* bare W(110) slab, reaction [C6H6N]* + Hf(MeCp)2Me2 → Me* + [C6H6N]Hf(MeCp)2Me* (Hf(MeCp)2Me2 = dimethylbis(methylcyclopentadienyl)hafnium) at a full inhibitor layer of aniline (bound by aniline → C6H6N* + ½ H2; 2.7 per nm²), 1.48 nm² supercell, gas pressure 10 Pa: transition-state theory on rev-vdW-DF2//r2SCAN+rVV10 (remark: not checked against measurements; with estimated vibrations) Arrhenius activation energy of the reaction from the adsorbed state (250 °C) 0.78 eV, log10 of the rate constant of the reaction from the adsorbed state in s⁻¹ (250 °C) 3.8, log10 of the reverse rate constant in s⁻¹ (250 °C) 2.5, log10 of the forward rate per site in s⁻¹, ignoring the reverse reaction (250 °C) -4.3
* bare (110) face of NiAl, reaction MoCl5 → MoCl4* + Cl* at a full inhibitor layer of butanethiol (bound by BuSH → C4H9S* + ½ H2; 6.5 per nm²), 0.92 nm² supercell, gas pressure 10 Pa: transition-state theory on r2SCAN+rVV10 (remark: not checked against measurements; a higher saddle may lie on the way; a surface atom is drawn up, over an unknown barrier; an unconfirmed saddle; the adsorbed precursor is ionized, so this holds only at about one per cell; the inhibitors move aside, over an unknown barrier; with estimated vibrations) log10 of the prefactor of the reaction from the adsorbed state in s⁻¹ (400 °C) 12.3, log10 of the rate constant of the reaction from the adsorbed state in s⁻¹ (400 °C) -2.1
* amorphous SiO2 surface with an OH density of 4.1 nm⁻², reaction C2F3O2* + H2O → CF3COOH + OH* at a full inhibitor layer of CF3COOH (bound by CF3COOH + OH* → C2O2F3* + H2O; 3.4 per nm²), 1.45 nm² supercell: r2SCAN+rVV10 (remark: an unconfirmed saddle; one patch of a glass that a learned potential made; the slab has a lower form) H-O distance at the transition state (a bond that the reaction forms) 1.45 Å, O-Si distance at the transition state (a bond that the reaction forms) 1.85 Å, O-H distance at the transition state (a bond that the reaction breaks) 1.05 Å, O-Si distance at the transition state (a bond that the reaction breaks) 1.81 Å, lower bound on the transition state's imaginary frequency 31 cm-1
* amorphous HfO2 surface with an OH density of 6.7 nm⁻², reaction C8H11O3Si* + H2O → C8H12O3Si + OH* at a full inhibitor layer of trimethoxy(phenyl)silane (bound by SiPh(OMe)3 + H* → SiC8H11O2* + CH4O; 2.5 per nm²), 1.19 nm² supercell, gas pressure 10 Pa: transition-state theory on HSE06-D3(BJ)//r2SCAN+rVV10 (remark: r2SCAN+rVV10 missed its lab check on layers' densities and losses; a higher saddle may lie on the way; an unconfirmed saddle; one patch of a glass that a learned potential made; with estimated vibrations) Arrhenius activation energy of the reaction from the adsorbed state (250 °C) 1.12 eV, log10 of the rate constant of the reaction from the adsorbed state in s⁻¹ (250 °C) 4.5, log10 of the reaction probability per collision (250 °C) -8.9
* bare TiN(100), reaction RuCpEt(CO)2 → Ru(C5H5)Et(CO)* + CO* (RuCpEt(CO)2 = dicarbonyl(cyclopentadienyl)(ethyl)ruthenium) at a full inhibitor layer of bis(dimethylamino)dimethylsilane (bound by SiMe2(NMe2)2 → SiC4H12N* + C2H6N*; 1.1 per nm²), less one molecule per cell,, 1.78 nm² cell, gas at 10 Pa: transition-state theory on optB88-vdW//r2SCAN+rVV10 (remark: not checked against measurements; an unconfirmed saddle; other bonds change too; the product can fall back, so it assumes a further step that takes 1 s; with estimated vibrations) log10 of the net rate per site in s⁻¹, ignoring competing reactions (150 °C) -4.1, log10 of the net rate per site in s⁻¹, ignoring competing reactions (250 °C) -6.4, log10 of the net rate per site in s⁻¹, ignoring competing reactions (350 °C) -8.0
* bare Cu(111) slab, reaction HfCl4 → HfCl3* + Cl* at a full inhibitor layer of octylphosphonic acid (bound by OctPO3H2 → PC8H18O3* + ½ H2; 5.4 per nm²), less one molecule per cell,, 1.48 nm² supercell: rev-vdW-DF2//r2SCAN+rVV10 (remark: not checked against measurements; from a constrained structure, not a true saddle; the inhibitors move aside, over an unknown barrier; the reference layer relaxed to a lower form; the top may be a constrained point on the way into the layer) transition-state energy (relative to the separated reactants) 1.41 eV, shift of the transition-state energy by the inhibitor (inhibited less uninhibited surface, each at its best site) 2.05 eV
* bare Ru(10-10) slab, bis(ethylcyclopentadienyl)ruthenium adsorbed on a full inhibitor layer of (dimethylamino)trimethylsilane (bound by SiMe3(NMe2) → SiC5H14N* + ½ H2; 2.2 per nm²), 0.92 nm² supercell: transition-state theory on r2SCAN+rVV10 (remark: not checked against measurements; its electronic state is in doubt; r2SCAN+rVV10's magnetism here may be an artefact; with estimated vibrations) Arrhenius activation energy of molecular desorption (250 °C) 0.98 eV, log10 of the prefactor of molecular desorption in s⁻¹ (250 °C) 18.2, log10 of the rate constant of molecular desorption in s⁻¹ (150 °C) 6.5, log10 of the rate constant of molecular desorption in s⁻¹ (250 °C) 8.8, log10 of the rate constant of molecular desorption in s⁻¹ (350 °C) 10.3
* wurtzite CoO(0001) with 5.7 bridging OH per nm² (a model of cobalt's native oxide), reaction C3H9OSi* + H* → C3H10OSi at a full inhibitor layer of (dimethylamino)trimethylsilane (bound by SiMe3(NMe2) + H* → SiC3H9* + C2H7N; 2.8 per nm²), 1.40 nm² cell: rev-vdW-DF2//r2SCAN+rVV10 (remark: r2SCAN+rVV10 missed its lab check on layers' densities and losses; this method nearly closes the oxide's gap) reaction energy (to the adsorbed products) 0.82 eV, reaction energy (to the separated products) 1.68 eV, desorption energy of the gaseous product 0.86 eV
* dimerized Ge(100)-(2×1) surface saturated with one H atom per dimer atom, reaction MoOCl4 → MoOCl3* + Cl*, 1.28 nm² supercell: r2SCAN+rVV10 (remark: the saddle may be that of another motion) Mo-Ge distance at the transition state (a bond that the reaction forms) 3.45 Å, Cl-Ge distance at the transition state (a bond that the reaction forms) 2.35 Å, Mo-Cl distance at the transition state (a bond that the reaction breaks) 3.73 Å, lower bound on the transition state's imaginary frequency 16 cm-1
* bare Mo(110), reaction MoF6 → MoF4* + F* + F* at a full inhibitor layer of butanethiol (bound by BuSH → C4H9S* + ½ H2; 5.9 per nm²), 1.54 nm² cell, gas at 10 Pa: transition-state theory on r2SCAN+rVV10 (remark: not checked against measurements; each molecule is taken to wait as the bound ion; from a constrained structure, not a true saddle; the adsorbed precursor is ionized, so this holds only at about one per cell; the inhibitors move aside, over an unknown barrier; the top may be a constrained point on the way into the layer; with estimated vibrations) Arrhenius activation energy of the reaction from the adsorbed state (400 °C) 1.35 eV, log10 of the prefactor of the reaction from the adsorbed state in s⁻¹ (400 °C) 12.2, log10 of the rate constant of the reaction from the adsorbed state in s⁻¹ (400 °C) 2.0, log10 of the forward rate per site in s⁻¹, ignoring the reverse reaction (400 °C) 1.3
* Mo(110), with half a layer of O in threefold hollows (2×1) versus amorphous Si3N4 with 4.3 NH2 and 4.3 NH per nm², initial uptake of MoF6 with no inhibitor, under 10 Pa of precursor: transition-state theory on rev-vdW-DF2//r2SCAN+rVV10 (no better than guessing on published processes) (remark: this method missed its lab check on sticking probabilities; first steps on ideal surfaces, not a film's selectivity; one patch of a glass that a learned potential made; the slab has a lower form; this approach missed its lab check on selectivity; uptake on O-covered Mo may be too high) log10 of the uptake rate on O-covered Mo over that on Si3N4 (250 °C) 2.2